PET-MAD-S 1.6 (machine-learned potential) run on Ti₂Ta₂Nb₂C₃ (No. 12), (001) facet, 21.7 Å thin film finished: surface energy = 2.52 J/m²
r2SCAN+D3(BJ)-ATM run on Mg2Zr2Ti (I4/mmm), (110) surface, 8.5 Å film finished: surface energy = 1.62 J/m²
vdW-DF-cx run on NiFe (No. 129), (100) facet, 7.3 Å thin film (remark: doubtful: it includes the strain energy of another functional's geometry) finished: surface energy = 3.21 J/m²
PBEsol run on In2NAs (Pmc21), (110) surface, 16.9 Å film finished: surface energy = 0.51 J/m²
BEEF-vdW run on CaPtGa₂ (No. 63), (001) facet, 3.5 Å thin film (remark: doubtful: it includes the strain energy of another functional's geometry) finished: surface energy = 0.96 J/m²
PBEsol run on CrGeO4 (I41md), (100) surface, 9.3 Å film finished: surface energy = 0.96 J/m²
LDA run on Fe₃Al₂Ge (No. 194), (101̄0) facet, 4.2 Å thin film (remark: doubtful: it includes the strain energy of another functional's geometry) finished: surface energy = 2.25 J/m²
LDA run on Co₂Cu₂Al (No. 139), (101) facet, 8.2 Å thin film (remark: doubtful: it includes the strain energy of another functional's geometry) finished: surface energy = 2.74 J/m²
r2SCAN run on MnAl (No. 123), (101) facet, 10.7 Å thin film (remark: doubtful: it includes the strain energy of another functional's geometry) finished: surface energy = 1.69 J/m²
HSE06 run on MgPd₃Cu₂ (No. 164), (101̄0) facet, 11.1 Å thin film (remark: doubtful: it includes the strain energy of another functional's geometry) finished: surface energy = 1.53 J/m²
HISS run on AuSn₂Sb (No. 166), (112̄0) facet, 4.2 Å thin film (remark: doubtful: it includes the strain energy of another functional's geometry) finished: surface energy = 0.41 J/m²
PBEsol run on AgCu₆ (No. 148), (112̄0) facet, 3.4 Å thin film finished: surface energy = 1.71 J/m²